First-principles data

Tl4HClBr2 (space group P2/m) | DFT (PBEsol) | volume 29.9 Å³ per atom
Zn2STe (space group I-42d) | DFT (PBEsol) | electron effective mass 0.12 electron masses
Ag3TlZrS4 (space group P-43m), under biaxial strain of +1% in the (001) plane | SevenNet-l3i5 (machine-learned potential) | volume 28.8 Å³ per atom
MgScGa6 (space group P4/mmm) | PET-OMat-S (machine-learned potential) | formation energy -0.26 eV per atom
BaCaFeN2 (space group C2/m) | DFT (PBEsol) | formation energy -0.70 eV per atom
K2Se5 (space group C2/m), at 1 GPa | PBE0 | calculated band gap 2.14 eV
Rb2LiNiF6 (space group Fm-3m), no spin | DFT (r2SCAN) | calculated band gap 0.00 eV
Ba2Rh2Zn (space group R-3m) | mBEEF | calculated band gap 0.00 eV
MgMnCoPt (space group P-42m) | DFT (r2SCAN) | formation energy -0.37 eV per atom
Hf2O (space group P-3m1) | DFT (r2SCAN) | volume 15.2 Å³ per atom
Nb3VAu2 (space group C2/m) | PET-OMAD-S (machine-learned potential) | bulk modulus 175 GPa
La6YSe8 (space group Fm-3m) | DFT (LDA) | density of states within about 0.4 eV of the Fermi level 0.426 states/eV per atom
TaW3Se8 (space group P-6m2), +2% uniaxial strain along [11-20], other dimensions held | MVS | calculated band gap 0.00 eV
FePtNi3 (space group Imm2) | DFT (r2SCAN) | magnetic moment 1.13 μB per atom
ScTiCu (space group Cmmm) | hybrid DFT (HSE06) (remark: doubtful) | formation energy -0.01 eV per atom
Sc3SnN2 (space group P6_3/mmc), under 6 GPa pressure | MS0 | density of states within about 0.4 eV of the Fermi level 0.229 states/eV per atom